Calculated properties

Wulff shape of antipolar orthorhombic (Pbca) Hf0.5Zr0.5O2, long axis a, with water at a chemical potential of -1.5 eV from a free molecule's energy at 0 K, built from the faces (001), (010), (011), (100), (201), (210), (211)
functional: r2SCAN+rVV10
remark: not checked against measurements
area share of the (211) faces: 64 %
area share of the (100) faces: 9 %
area share of the (001) faces: 13 %
area share of the (010) faces: 14 %
area share of the (011) faces: 0.0 %
area share of the (201) faces: 0.0 %